First-principles data

Crystal & Space group & System & Functional & Remark & Result \\
\hline
amorphous SiO$_{2}$ surface with F at an areal density of 4.1 atoms/nm² & - & surface F atom (bonded to Si, and to Hf of the adsorbate; 0.5 Å below the adsorbate-free surface's top heavy atom) beside intact adsorbed HfCl4, coverage 0.69 per nm² & HSE06 ΔSCF on r2SCAN+rVV10 geometries & its lab check passed, but had no case like this; one small patch, and a learned potential made the glass; the surface is metastable, as it has a lower form & E$_{B}$(F 1s) (adsorbate-free surface E$_{vac}$ = 0, calibrated to one experimental line) 693.74 eV \\
2×1-reconstructed Si(100) with both atoms of each dimer terminated by one H apiece & - & reaction Si(nPr)(OMe)3 → Si(nPr)(OMe)2* + OMe* (opening one of the surface's Si-Si bonds; Si(nPr)(OMe)3 = trimethoxy(propyl)silane), 1.18 nm² cell & ωB97M-V//r2SCAN+rVV10 & not checked against measurements & energy of the adsorbed products relative to the separated reactants -0.10 eV \\
gaseous Sn(CH2tBu)Cl3 & - & name: trichloro(neopentyl)tin & ωB97X-D3(BJ) & - & net Hirshfeld charge on the Sn atom 0.53 e; Hirshfeld charge on the neopentyl ligand 0.04 e; per-atom Cl Hirshfeld charge -0.18 e \\
the transition state of the gas-phase protolysis Ru(EtCp)(dmpd) + HI → Ru(EtCp)I + Hdmpd & - & singlet path, step 1 of 2; Hdmpd: 2,4-dimethyl-1,3-pentadiene, dmpd: 2,4-dimethylpentadienyl & ωB97X-D3(BJ) & - & r(Ru–C) of the scissile bond 2.14 angstrom; Mayer bond order of the Ru–C bond broken in the reaction 2.82; r(H–I) of the scissile bond 2.10 angstrom; Mayer bond order of the H–I bond broken in the reaction 0.47; d(Ru–I) for the bond formed by the reaction 3.80 angstrom; Mayer bond order of the Ru–I bond formed in the reaction 0.11 \\
4H-SiC(000-1) with bilayer steps and an adsorbed H layer & - & reaction AlCH3(g) + H* → AlH(CH3)* (insertion in a surface bond) at a surface Si atom at a step's edge, 2.62 nm² cell & RPBE//r2SCAN+rVV10 & not checked against measurements & adsorption energy of the reactant before it reacts (negative values mean binding) 0.03 eV; reaction energy ΔE, separated reactants → product -0.56 eV \\
antipolar orthorhombic (Pbca) ZrO2 with Si on 6.25% of the cation sites, with the dopants filling adjacent cation planes in turn, normal to the polar phase's c axis & - & stress-free, Zr30Si2O64 cell & HSE06 on r2SCAN+rVV10 geometries & not checked against measurements & calculated E$_{gap}$ (counting any defect levels) 5.29 eV \\
amorphous indium gallium zinc oxide with an atomic ratio of In:Ga:Zn = 2:1:2 & - & O atom (bonded to 2 In and 1 Zn; to 1 In and 3 Zn without the defect; 3.82 Å from the defect) at interstitial H (charge -1; as a hydroxyl; nearest metals Zn at 2.4 Å, In at 2.5 Å, Zn at 2.7 Å, Zn at 2.7 Å and In at 2.9 Å) & r²SCAN & such values missed their lab check; a learned potential made the glass; metals trap two of the electrons, and in HSE06 such forms are almost never as stable as charge +1; includes a lasting rearrangement of the glass & ¹⁷O quadrupole coupling constant (C_Q) 4.85 MHz; quadrupolar asymmetry parameter η$_{Q}$ 0.34 \\
the aqueous reaction H2O + Zr(OH)3(OZrF3) → ZrF3(OH) + Zr(OH)4 & - & undissociated molecules at 1 mol/L in pure water, no explicit solvent & ωB97M-V/SMD//B3LYP-D4 & checked against only a few measurements & ΔG of reaction (25 °C) 9.3 kJ mol⁻¹; electronic energy of reaction 39.8 kJ mol⁻¹ \\
tBuNH2 adsorbed on hydroxylated α-Al2O3(0001), with 15.3 bridging OH per nm² & - & coverage 0.73 per nm², intact & rev-vdW-DF2//r2SCAN+rVV10 & not checked against measurements & E$_{ad}$ (negative values indicate attraction to the surface) -0.61 eV \\
Ge & Fd-3m & Zr_Ge at the ISF on the (111) plane, charge 0 & r2SCAN (VASP) & - & relaxation volume at a bulk-like site far from the fault plane 5.5 Å^3 \\
N on O's site in amorphous In-Ga-Zn oxide (In:Ga:Zn = 3:1:1) & - & at an O site originally bonded to In at 2.09 Å, In at 2.12 Å, In at 2.15 Å, Fermi level at the conduction band minimum, against ½N2 and ½O2 & r²SCAN & a learned potential made the glass; not checked against measurements, and a related check on crystals missed; one site in one model & E$_{f}$ (q = +1) 5.24 eV; E$_{f}$ (q = -1) 4.69 eV \\
parallel bilayer of boron phosphide on MoS2 in AbA Ca stacking & - & sites lettered from the bottom, anions in capitals, strained to a common lattice & rev-vdW-DF2 & not checked against measurements & ΔV (top vacuum − bottom vacuum) 230.9 mV; interlayer breathing mode frequency in the rigid-layer approximation 53.8 cm-1 \\
β-Si3N4 & P63/m & C on Si's site next to a vacancy of N, charge -2, spin 1/2, on the N site with 3 Si at a mean 1.74 Å, about C1 symmetry, nucleus: Si with 4 N at 1.72 to 1.73 Å, 2.59 Å from the atom with the most spin & DD-PBE0 on HSE06 geometries & - & Voronoi spin population of the atom 0.020 electrons \\
Si•(Si₂Ge) dangling bond near the HfO$_{2}$/SiO$_{2}$/Si$_{0.75}$Ge$_{0.25}$(001) interface with the Si$_{0.75}$Ge$_{0.25}$ held to the Si in-plane lattice & - & 0.4 Å into the Si0.75Ge0.25 from interface 1, the upper (001) face of Si0.75Ge0.25 against SiO2, total charge +1, reaction: Si-H + H on an anion → bare Si + H2 & r2SCAN + transition-state theory with a kT/h prefactor & one path at one site in one model; the same calculation in HSE06 missed its lab check & base-10 logarithm of the reverse rate constant (s⁻¹) including zero-point energy at 125 °C 0.7; base-10 logarithm of the reverse rate constant (s⁻¹) including zero-point energy at 400 °C 5.9 \\
SiH$_{2}$Cl adsorbed on the silicon-terminated (112) face of tetragonal MoSi$_{2}$ already covered with 12.1 oxygen atoms per square nanometer & - & 1.24 nm² cell & r2SCAN+rVV10//rev-vdW-DF2 & the same calculation in rev-vdW-DF2 missed its lab check on clean surfaces; the surface itself rearranges; an adsorbed state may be short-lived; the layer has a lower arrangement that the search missed; may include a further rebuilding of the surface & adsorption energy relative to that on the clean surface (positive = destabilized) 0.66 eV \\
SiO$_{2}$/Si(111) interface & - & Si dangling bond (backed by three Si, a centre of the Pb family) near the interface, 0.8 Å into the Si from interface 2 & r²SCAN & one site in one model; the same calculation in HSE06 failed its lab check & trap energy E$_{T}$ − E$_{V}$ for the 0/-1 transition, referenced to the Si valence band 0.70 eV \\
PdLi$_{2}$Sb & F-43m & r2SCAN structure & r²SCAN & - & average Fermi velocity 8.65 ×10⁵ m/s \\
the reaction CH3CH2C(O)CHCCHCH* + O* → CH3CH2C(O)CHCCHC* + OH* on Ir(211) & - & - & optB88-vdW//rev-vdW-DF2 & not checked against measurements & reaction energy with each species adsorbed separately 0.11 eV \\
Be-substituted wurtzite Zn$_{0.67}$Mg$_{0.33}$O (8.33% cation-site substitution) & - & stress-free, one quasi-random Zn28Mg16Be4O48 cell & r2SCAN+rVV10 & - & effective coordination number (ECN) of Zn 4.0; average bond length of Zn 1.967 angstrom; effective coordination number (ECN) of Mg 4.0; average bond length of Mg 1.959 angstrom; effective coordination number (ECN) of Be 3.9; average bond length of Be 1.706 angstrom \\
polar orthorhombic (Pca21) ZrO2 & - & clamped to the polar phase's (111) plane at +1% biaxial strain, in its own lowest orientation & r2SCAN+rVV10 & - & V per cation 34.29 Å^3; average in-plane normal stress, (σ$_{1}$ + σ$_{2}$)/2, tension positive 3.4 GPa \\
the gas-phase reaction Zr(OMe)4 + NH3 → Zr(NH2)(OMe)3 + MeOH & - & - & PBE0-D3(BJ) & not checked against measurements & heat of reaction at 298 K (ΔH, negative if exothermic) 75.8 kJ mol⁻¹; entropy change of the reaction at 298 K and 1 bar 34 J/(mol K) \\
an interstitial O2 molecule in amorphous In-Ga oxide (In:Ga = 1:1) & - & - & HSE06 (relaxed in HSE06) & a learned potential made the glass; not checked against measurements, and a related check on crystals missed & standard deviation over sites beside voids of the effective correlation energy U 0.52 eV \\
gaseous MoCl(OH) & - & name: chloro(hydroxo)molybdenum & binary-encounter-Bethe (BEB) theory on Hartree-Fock orbitals with an ωB97M-V threshold & not checked against measurements; Hartree-Fock's electronic state may differ from DFT's & maximum total electron ionization cross section σ$_{max}$ 9.81 Å²; E(σ$_{max}$) for electron-impact ionization 76 eV \\
isolated neutral Si–Mo diatomic system & - & lowest electronic state found, relative to the separate atoms & scalar-relativistic PBE0 & not checked against measurements & interatomic potential at 0.2 Å 10742.0 eV; interatomic potential at 0.25 Å 6581.2 eV; interatomic potential at 0.3 Å 4298.3 eV; interatomic potential at 0.35 Å 2972.7 eV; interatomic potential at 0.4 Å 2142.9 eV; interatomic potential at 0.45 Å 1551.3 eV \\